First-principles data

* tetragonal Hf4Mn (I4/m), cell parameters taken from Ta4Mn: DFT-LDA N(E) within ~0.2 eV of EF 0.930 states/eV per atom
* Hf5C4O (Immm): SevenNet-0 (machine-learned potential) volume per atom 12.4 Å3/atom
* tetragonal KGaGeO4 (I-4), I-4 site ordering, fraction of unlike pairs = 33%: MACE-MPA-0 (machine-learned potential) ΔE relative to the I-4 ordered structure (100% unlike pairs) 66.22 meV per atom
* tetragonal WNi4Al3 (I4/mmm), +2% [001] uniaxial strain, lateral dimensions fixed: r2SCAN+rVV10 N(E) within ~0.2 eV of EF 0.524 states/eV per atom, elastic strain energy 3.948 meV per atom, uniaxial stress (tension positive) 5.067 GPa
* tetragonal Zr2IrNi3Si4 (P-4m2), (001) in-plane biaxial strain of -0.5%: rVV10 N(E) within ~0.2 eV of EF 0.414 states/eV per atom
* Mo2In2C (P63/mmc): BEEF-vdW N(E) within ~0.2 eV of EF 0.529 states/eV per atom
* NaAlSe2 (P-3m1): DFT (PBEsol) C13 19.81 GPa, C33 88.97 GPa, C44 23.61 GPa, ν (Hill average) 0.247, longitudinal wave velocity of the polycrystalline aggregate 4.721 km s⁻¹, speed of sound (shear waves, polycrystal) 2.735 km s⁻¹
* monoclinic C7H6As2 (P2_1): HSE06+D3 (remark: doubtful) hole effective mass (harmonic mean over directions) 2.738 m0
* cubic BeMg3S4 (P-43m): DFT (PBEsol) B0 66 GPa
* orthorhombic Ta2WCo5 (Pmmm): WC N(E) within ~0.2 eV of EF 1.017 states/eV per atom
* orthorhombic In2BSbAs2 (Imm2), -0.5% uniaxial strain parallel to [100]: DFT-LDA N(E) within ~0.2 eV of EF 0.125 states/eV per atom
* cubic AlYZn2 (Fm-3m): PET-OMAD-S (machine-learned potential) lowest zone-centre optic mode frequency (negative when imaginary) 138.3 cm⁻¹
* cubic ordered FeAl1.5Ga0.5 (Fd-3m): HISS N(E) within ~0.4 eV of EF 0.274 states/eV per atom
* BiSbS3, nanosheet: HSE06@PBE calculated band gap Eg 1.30 eV
* MoReS4 (P-3m1): DFT-LDA N(E) within ~0.4 eV of EF 0.563 states/eV per atom
* rhombohedral ordered In0.75Ga0.25N (R-3m), pressure: 2.5 GPa: PET-OMat-S+D3(BJ) (machine-learned potential) volume per atom 11.8 Å3/atom